Compound  Symmetry  Case  Method  Remark  Result
barium strontium oxide Ba5SrO6  C2/m, #12  -  r²SCAN  -  average on-site force constant of Ba 88 N/m; average on-site force constant of Sr 95 N/m; average on-site force constant of O 58 N/m
HgIn2S4  Fd-3m  -  HSE06 with spin–orbit coupling  -  undoped electrical conductivity over relaxation time at 900 K 0.0025 ×10¹⁸ per Ω m s
CsMnP  P4/nmm  at 600 K  r²SCAN+rVV10  -  50% thermal conductivity accumulation frequency 42 cm^-1; 90% thermal conductivity accumulation frequency 153 cm^-1
AgBi2Se3F  P21/m, #11  -  r²SCAN  without LO-TO splitting  highest phonon wavenumber at q = 0 (without LO–TO splitting) 340 cm^-1
Ba3SrBiO6  R-3  -  r²SCAN  -  E above hull 7 meV per atom; cohesive energy E_c 4.94 eV atom⁻¹; mass per unit volume 6.56 g cm⁻³; ΔE_f with SOC -2.421 eV atom⁻¹
Ba3Si4P6  P21/m, #11  at 300 K  r²SCAN  -  cutoff frequency for 50% of the phonon heat transport in 100 nm grains 71 cm^-1; cutoff frequency for 90% of the phonon heat transport in 100 nm grains 402 cm^-1
manganese hafnium sulfide Mn2Hf3S8  C2/m, #12  -  r²SCAN  -  RMS atomic displacement (S, a axis, 298 K) 0.099 Å; b-axis RMS displacement of S at 298 K 0.097 Å; r.m.s. amplitude of thermal vibration of S along the c-axis at T = 298 K 0.096 Å
Heusler YPd2Pb  Fm-3m  -  r²SCAN  -  single-axis rms displacement u_rms (Y, 0 K) 0.042 Å; single-axis rms displacement u_rms (Pd, 0 K) 0.053 Å; single-axis rms displacement u_rms (Pb, 0 K) 0.035 Å